the reaction cyclo[C(CHCH3)CHCHCHCH]* → cyclo[C(CHCH2)CHCHCHCH]* + H* on Ru(0001) by harmonic transition-state theory on r2SCAN+rVV10//rev-vdW-DF2 (remark: the same calculation in rev-vdW-DF2 missed its lab check on barriers) => log10 of the forward rate constant in s⁻¹ (200 °C) 8.2, log10 of the forward rate constant in s⁻¹ (300 °C) 9.0, log10 of the forward rate constant in s⁻¹ (400 °C) 9.6, log10 of the backward rate constant in s⁻¹ (300 °C, per site at unit coverages) 3.7, log10 of the reaction probability per collision from the gas (300 °C) 0.0
dissociation of adsorbed SiH4 into adsorbed SiH3 and H on N(CH3)2-precovered Mo(110) (4.5 N(CH3)2 per nm²), supercell area of 1.12 nm² by harmonic transition-state theory on r2SCAN+rVV10//rev-vdW-DF2 (remark: the same calculation in rev-vdW-DF2 missed its lab check on clean surfaces' barriers; the layer rearranges into a higher form than its reference, and a lower one may exist; an adsorbed state may be short-lived; it may split as it lands) => log10 of the forward rate constant in s⁻¹ (200 °C) 12.0, log10 of the forward rate constant in s⁻¹ (300 °C) 12.3, log10 of the forward rate constant in s⁻¹ (400 °C) 12.5